Calculated properties

tetragonal Cu (I4/mmm) by DFT (r2SCAN) → density 9.158 g/cm³, mean distance to the nearest neighbour 2.467 Å, lattice constant a 2.911 Å, lattice constant c 2.720 Å, shortest distance from Cu to another atom 2.467 Å [measured: Cu (Fm-3m): density 8940 kg/m³ (annealed)]
orthorhombic Al2CuMg (Cmcm), +1.5% shear deformation between [100] and [010] by DFT (PBE) → computed band gap 0.0 eV